Within r2SCAN with HSE06 band edges, a Se-on-Zn antisite in ordered ZnSe0.25S0.75 (R3m) (at (0, 0, 0.5), Wyckoff 3a) (remark: further charges may be stable) is found to have a full width at half maximum of the emission band at 300 K for hole capture at charge -1 of 0.54 eV.

As replacing P in Ag3Sn2Ge3P6 (I-43m) (at the allowed chemical potentials that minimize its formation energy) was studied in r2SCAN with HSE06 band edges, where its defect formation energy E^f for a mid-gap Fermi level equals -0.02 eV.

Within r2SCAN, a (110)-oriented surface of gadolinium yttrium oxide Gd3Y13O24 (C2) (top layer O, then YO, from the bulk band edges) is found to have an E_vac − E_CBM of 0.73 eV.

Within HSE06, a vacancy–Be defect pair (Vac_Al–Be_Al) in aluminum nitride AlN (remark: Be_Al–v_Al can rearrange into a lower defect) is found to have a total magnetisation (charge state -3) of 1 μB.